First-principles data

r²SCAN run on amorphous InGaZnO4 of low density (5.24 g/cm³), Ga atom (bonded to 4 O; 2.71 Å from the defect) at interstitial H (charge -1; as a hydroxyl; nearest metals Ga at 2.5 Å, Ga at 2.7 Å, In at 2.7 Å, Ga at 3.3 Å and Zn at 3.3 Å) (remark: such values missed their lab check; a learned potential made the glass; metals trap two of the electrons, and in HSE06 such forms are almost never as stable as charge +1; includes a lasting rearrangement of the glass) finished: ⁷¹Ga NMR quadrupolar coupling parameter C_Q = 7.0 MHz, quadrupolar asymmetry = 0.85